Calculated properties

Q: What does r2SCAN give for Ir2Sn3 in C2/c, #15?
A: The real part of the dielectric function at 633 nm is 9.4 and the imaginary part of the relative permittivity at 633 nm is 16.

Q: What does r2SCAN give for Sc2FeRu3 in R-3m, #166?
A: The real part of the dielectric function at 633 nm is -12 and the imaginary part of the relative permittivity at 633 nm is 36.

Q: What does r2SCAN give for TaNbMn in I4mm, #107?
A: The real part of the dielectric function at 633 nm is 8.8 and the imaginary part of the relative permittivity at 633 nm is 39.

Q: What does r2SCAN give for V3CoNi4 in I4/mmm?
A: The real part of the dielectric function at 633 nm is -1.7 and the imaginary part of the relative permittivity at 633 nm is 37.

Task: estimate the r2SCAN result for Mg6Pd5Zn in Immm.
Answer: real part of the dielectric function at 633 nm -11 and imaginary part of the relative permittivity at 633 nm 6.2

Task: estimate the r2SCAN result for Ta in P63/mmc, #194.
Answer: real part of the dielectric function at 633 nm 7.7 and imaginary part of the relative permittivity at 633 nm 34

Task: estimate the r²SCAN+rVV10 result for BaYPdSe3 in P21/m, #11.
Answer: real part of the dielectric function at 633 nm 8.1 and imaginary part of the relative permittivity at 633 nm 2.5

Task: estimate the r2SCAN result for YbPtIn4 in Cmcm, #63.
Answer: real part of the dielectric function at 633 nm -5.9 and imaginary part of the relative permittivity at 633 nm 27

Task: estimate the r2SCAN result for Ag2Au8Bi in C2/m.
Answer: real part of the dielectric function at 633 nm -14 and imaginary part of the relative permittivity at 633 nm 12

Task: estimate the r2SCAN result for W3CoB3 in Cmcm, #63.
Answer: real part of the dielectric function at 633 nm 1.8 and imaginary part of the relative permittivity at 633 nm 27

Q: What does r2SCAN give for LaCrFeC2 in I-4m2, #119?
A: The real part of the dielectric function at 633 nm is -0.25 and the imaginary part of the relative permittivity at 633 nm is 17.

Task: estimate the r²SCAN+rVV10 result for ZnC in P-3m1, #164.
Answer: real part of the dielectric function at 633 nm -0.60 and imaginary part of the relative permittivity at 633 nm 6.6

Q: What does r2SCAN give for Ca5Zn4Al in P4/mmm, #123?
A: The real part of the dielectric function at 633 nm is -2.1 and the imaginary part of the relative permittivity at 633 nm is 10.

Q: What does r2SCAN give for Zr2Ti2N3 in C2/m, #12?
A: The real part of the dielectric function at 633 nm is 2.6 and the imaginary part of the relative permittivity at 633 nm is 19.

Q: What does r2SCAN give for La2Rh4Ga3Sn in P-4m2, #115?
A: The real part of the dielectric function at 633 nm is -1.3 and the imaginary part of the relative permittivity at 633 nm is 18.

Task: estimate the r2SCAN result for Mg2PtSi2 in P4/mbm, #127.
Answer: real part of the dielectric function at 633 nm 7.7 and imaginary part of the relative permittivity at 633 nm 17